[harmonic transition-state theory on RPBE//rev-vdW-DF2] reaction Rh(MeCp)* → Rh(cyclo[C(CH2)CHCHCHCH])* + H* on Rh(211) precovered with 5.6 O per nm², 1.07 nm² surface supercell (remark: the search may have missed a lower arrangement of the layer): decadic logarithm of the forward rate coefficient in s⁻¹ at 200 °C = 3.0, decadic logarithm of the forward rate coefficient in s⁻¹ at 300 °C = 4.6, decadic logarithm of the forward rate coefficient in s⁻¹ at 400 °C = 5.8, log10 of the backward rate constant in site⁻¹ s⁻¹ at 300 °C and unit coverages = 4.7
[harmonic transition-state theory on optB88-vdW//rev-vdW-DF2] reaction Al(CH3)2Cl* → Al(CH3)Cl* + CH3* on Al-terminated RuAl(100) precovered with 2.5 Me-amd per nm², 1.61 nm² cell, Me-amd: N,N'-dimethylacetamidinate (remark: the same calculation in rev-vdW-DF2 missed its lab check on clean surfaces' barriers; the layer rearranges into a higher form than its reference, and a lower one may exist; may be too fast, as any rise to the separated fragments isn't counted): decadic logarithm of the forward rate coefficient in s⁻¹ at 200 °C = 4.3, decadic logarithm of the forward rate coefficient in s⁻¹ at 300 °C = 5.9, decadic logarithm of the forward rate coefficient in s⁻¹ at 400 °C = 6.9
[harmonic transition-state theory on optB88-vdW//rev-vdW-DF2] breakdown of Ir(CH2CHCH2)3* into Ir(CH2CHCH2)2* and CH2CHCH2* on an Ir(111) surface carrying a preadsorbed O layer of 7.4 atoms per nm², 1.61 nm² surface supercell (remark: the same calculation in rev-vdW-DF2 missed its lab check on clean surfaces' barriers; may be too fast, as any rise to the separated fragments isn't counted): decadic logarithm of the forward rate coefficient in s⁻¹ at 200 °C = 8.8, decadic logarithm of the forward rate coefficient in s⁻¹ at 300 °C = 9.4, decadic logarithm of the forward rate coefficient in s⁻¹ at 400 °C = 9.8
[harmonic transition-state theory on rev-vdW-DF2] the reaction Ru(cyclo[C(CHCH3)CHCHCHCH])(EtCp)* → Ru(EtCp)* + cyclo[C(CHCH3)CHCHCHCH]* on Ru(0001) (remark: this method missed its lab check on barriers; an adsorbate's ring lies on the surface, and has nearly left its metal): decadic logarithm of the forward rate coefficient in s⁻¹ at 200 °C = 12.1, decadic logarithm of the forward rate coefficient in s⁻¹ at 300 °C = 12.3, decadic logarithm of the forward rate coefficient in s⁻¹ at 400 °C = 12.5
[harmonic transition-state theory on rev-vdW-DF2] the reaction Mo(cyclo[CCHCHCHCH])(CH2CHCH2)(CO)2* → Mo(CH2CHCH2)(CO)2* + cyclo[CCHCHCHCH]* on Mo(110) (remark: this method missed its lab check on barriers; an adsorbate's ring lies on the surface, and has nearly left its metal): decadic logarithm of the forward rate coefficient in s⁻¹ at 200 °C = 8.5, decadic logarithm of the forward rate coefficient in s⁻¹ at 300 °C = 9.2, decadic logarithm of the forward rate coefficient in s⁻¹ at 400 °C = 9.8